Simulation summary

Crystal	Case	Functional	Remark	Result
β-phase Si<sub>3</sub>N<sub>4</sub> (10-10) surface functionalized with NH<sub>2</sub> at 4.5 groups/nm² and NH at 4.5 groups/nm²	etch step (*N)2SiF2 + H2O(g) → (*N)SiF2(OH) + *NH (H2O breaking the Si-N back bond; once the site has reacted with 1 HF), 1.32 nm² cell	transition-state theory on RPBE//r2SCAN+rVV10	r2SCAN+rVV10 missed its lab check on barriers; a lower path may exist	log10 of the rate of crossing the barrier in s⁻¹ (from the gas at 1 Torr, per free site, 250 °C) -14.3; log10 of the rate of crossing the barrier in s⁻¹ (from the gas at 1 Torr, per free site, 600 °C) -7.8; log10 of the rate constant of crossing the barrier in s⁻¹ (from the adsorbed state, 25 °C) -20.3; log10 of the rate constant of crossing the barrier in s⁻¹ (from the adsorbed state, 250 °C) -6.6
gallium zinc oxide (amorphous, 5 Ga per 1 Zn)	O atom (bonded to 3 Ga at 1.82 to 1.93 Å), defect-free, quenched sample 8	DFT (r2SCAN)	such values missed their lab check; a learned potential made the glass	quadrupole coupling C_Q of ¹⁷O 5.50 MHz; field-gradient asymmetry η 0.26
non-crystalline In–Ga–Zn oxide with [In]:[Ga]:[Zn] = 2:1:2	H atom (of a hydroxyl; nearest O at 0.985 and 1.80 Å; its O has Zn at 1.93 Å (which has 4 O), Zn at 1.96 Å (4 O)) at interstitial H (charge -1; as a hydroxyl; nearest metals Zn at 2.4 Å, In at 2.5 Å, Zn at 2.6 Å, Zn at 3.0 Å and In at 3.0 Å)	LAK on r2SCAN geometries	such values missed their lab check, which had only other elements; a learned potential made the glass; it may ionize in a larger cell; metals trap two of the electrons, and in HSE06 such forms are almost never as stable as charge +1; includes a lasting rearrangement of the glass	quadrupole coupling C_Q of ²H 0.231 MHz; field-gradient asymmetry η 0.07
gaseous ZnCl(O2CH)	name: chloro(formato)zinc	binary-encounter-Bethe (BEB) theory on G0W0 levels//ωB97X-D3(BJ)	not checked against measurements	electron energy at the peak of the ionization cross section 93 eV